DFT results

## tetragonal CoPt6Ni5 (P4/mmm), neutral Pt monovacancy (VPt) (next to 2 Co, 6 Ni and 4 Pt), simulation box of 48 atoms
SOGGA results
electronic density of states near the Fermi level (within about 0.4 eV): 1.439 states/eV per atom
spin polarization P close to the Fermi level: -41.36 %
total magnetic moment per cell: 30.38 μB
highest spin magnetic moment among all atomic sites: 1.992 μB

## tetragonal TiV5Sb2 (P-4m2), Bi substituting for Sb (Bi_Sb), 1-in-8 replacement
r²SCAN+D3(BJ)+SOC results
electronic density of states near the Fermi level (within about 0.4 eV): 0.992 states/eV per atom

## Ti11PdIr4 (Cc), far pair
HSE06 results
electronic density of states near the Fermi level (within about 0.4 eV): 0.788 states/eV per atom

## La3Cu2Zn7 (C2/m)
HSE12s results
electronic density of states near the Fermi level (within about 0.4 eV): 0.515 states/eV per atom